Compound  Symmetry  System  Theory  Remark  Substitution energy [eV]
ordered Sn0.5Ge0.4375Si0.0625  P1, triclinic  aluminum atom occupying a germanium lattice site (Al_Ge) (site 6 of 7), 1 in 14  PET-OMat-S (machine-learned potential)  -  -0.1
WPtAl  I-4m2, tetragonal  germanium atom occupying an aluminum lattice site (Ge_Al) (next to 6 Pt and 6 W), 1 in 8  SevenNet-0 (machine-learned potential)  -  1.1
ordered PbS0.625Se0.375  Pm, monoclinic  arsenic atom occupying a sulfur lattice site (As_S) (site 2 of 5), 1 in 10  MS0  doubtful: it includes the strain energy of another functional's geometry  1.6
RbAlC2O6  R-3, rhombohedral  germanium atom occupying an aluminum lattice site (Ge_Al), 1 in 4  r²SCAN  -  6.4